At the PBEsol ΔSCF on r²SCAN geometries level, an N atom (bonded to 5 Ti at 2.09 to 2.21 Å and 1 Hf at 2.16 Å; 3.0 Å from the defect's centre; in the electrode's outer plane) at F on N's site (in the electrode's outer plane) in a stack of monoclinic HfO2(010) between TiN(001) electrodes (remark: atoms' shifts narrowly missed their lab check; one small model of the interface; the stack has a lower, rebuilt form) shows a N 1s XPS peak position in binding energy (EF = 0, calibrated to one measured peak) of 397.58 eV, a N 1s BE shift vs. the mean BE inside the defect-free electrode of 0.32 eV, a N 1s ΔBE (initial-state part, ref. mean BE inside the electrode without the defect) of 0.17 eV and a final-state shift ΔE_final(N 1s) from the defect-free electrode-interior average of 0.15 eV.
According to binary-encounter-Bethe (BEB) theory on G0W0 levels//ωB97X-D3(BJ), gaseous RuCl2(CO) (name: carbonyldichlororuthenium) (remark: not checked against measurements) has an electron-impact TICS at 10 eV of 0.0280 Å², an electron-impact TICS at 12 eV of 0.474 Å², an electron-impact TICS at 15 eV of 2.48 Å², an electron-impact TICS at 20 eV of 5.85 Å², an electron-impact TICS at 30 eV of 10.6 Å² and an electron-impact TICS at 50 eV of 14.4 Å².
According to r²SCAN+rVV10, the reaction Si-N + HCl → Si-Cl + H-N of one molecule with one Si-N bond in amorphous Si2N2O (at one 1.7 Å bond picked as typical, with the attacked Si bonded to 4 N, and the leaving N to 3 Si at angles of 111° and 116° to the bond, before the molecule comes) (remark: a learned potential made the glass) has a QTAIM charge of the attacked Si center of 3.12 e and a net atomic charge of the leaving N from Bader analysis of -2.32 e.
At the r²SCAN+rVV10//rev-vdW-DF2 level, CH3CH(CH3)OH* dissociation to CH3CH(CH3)O* and H* on the Ru(0001) surface at a Cp precoverage of 1.9 nm⁻² (cell cross-section 1.59 nm^2) (remark: the same calculation in rev-vdW-DF2 missed its lab check on clean surfaces' barriers; the clean surface's cell may differ in width) shows an ETS(covered) − ETS(clean), both relative to the gas phase of 0.10 eV.
At the rev-vdW-DF2 level, the step NH3* + F* → NH2* + HF* on Rh(111) with a preadsorbed F coverage of 11.9 nm⁻² (cell cross-section 1.01 nm^2) (remark: not checked against measurements; an adsorbed state may be short-lived; the layer rearranges into a higher form than its reference, and a lower one may exist) shows an energy of reaction with all species adsorbed separately of -0.13 eV.
At the PBE0-D3(BJ) on r²SCAN+rVV10 geometries level, the reaction Ge-O + CH3OH → Ge-OCH3 + H-O of one molecule with one Ge-O bond in amorphous GeO2 (at one 1.76 Å bond picked as typical, with the attacked Ge bonded to 4 O, and the leaving O to 2 Ge at an angle of 116° to the bond) (remark: the same calculation in r2SCAN+rVV10 missed its lab check on reaction energies; a learned potential made the glass) shows an overall reaction energy from the free gas molecule and guest-free glass to the product (negative if downhill) of 0.42 eV.
According to harmonic transition-state theory on r²SCAN+rVV10//rev-vdW-DF2, the conversion of surface-bound CH3CH2I to surface-bound C2H5 and one I adatom on Mo(110) with acac preadsorbed at an areal density of 2.3 nm⁻² (1.75 nm² cell, acac: acetylacetonate) (remark: the same calculation in rev-vdW-DF2 missed its lab check on clean surfaces' barriers; the layer has a lower arrangement that the search missed; any barrier to entering the layer is left out) has a log10 of the reactive sticking probability at 300 °C, assuming no blocking by the layer of -0.1.
At the DLPNO-CCSD(T)/CBS//B3LYP-D4 plus ωB97M-V/SMD solvation with no outer waters level, the equilibrium [Ge(OH)5]⁻ + C3H6O3 ⇌ [Ge(C3H4O3)(OH)3]⁻ + 2 H2O in aqueous solution (ligand, in any protonation state: L-lactate) (remark: not checked against measurements, and ωB97M-V/SMD's mean absolute error on binding constants is 9.3 log units) shows a decadic logarithm of Keq at 25 °C of 12.3.
At the RPBE//r²SCAN+rVV10 level, the reaction H* + H* → H2(g) (recombinative desorption) at neighbouring atoms of two dimers in one row (Ge-H and Sn-H) on (2×1) phase of H-covered Ge(001) (periodic surface cell, 2.56 nm²) (remark: r2SCAN+rVV10 missed its lab check on barriers) shows a ΔE‡ of 1.15 eV and a ΔE‡_rev (adsorbed products) of 0.46 eV.
At the PBEsol on r²SCAN geometries level, a substitutional sodium impurity at the tungsten site (Na_W) in W2C (tungsten carbide) in P-31m (remark: not checked against measurements) shows a defect formation energy of dissolved Na, chemical potentials fixed by bulk Na and bulk W of 2.07 eV.
At the r²SCAN level, B on Si's site near the interface of SiO2 on the polar faces of 4H-SiC (1.5 Å into the amorphous SiO2 from interface 2, the C face, (000-1), of 4H-SiC against SiO2, at a site bonded to 1 C + 3 O) (remark: one site in one model; shallow levels aren't counted) shows a stable charge state in the p-type limit (EF at the top of the 4H-SiC valence band) of 0.00 e and a stable charge state at the CBM of 4H-SiC of -1 e.
According to G0W0@ωB97X-D3(BJ)//ωB97X-D3(BJ), gaseous Mn(OAc)2 (name: bis(acetato)manganese) (remark: not checked against measurements) has an ionization energy of occupied level 1, counted from the highest, degenerate levels grouped of 10.0 eV, an ionization energy of occupied level 2, counted from the highest, degenerate levels grouped of 11.0 eV, an ionization energy of occupied level 3, counted from the highest, degenerate levels grouped of 11.3 eV, an ionization energy of occupied level 4, counted from the highest, degenerate levels grouped of 11.3 eV, an ionization energy of occupied level 5, counted from the highest, degenerate levels grouped of 11.6 eV and an ionization energy of occupied level 6, counted from the highest, degenerate levels grouped of 11.6 eV.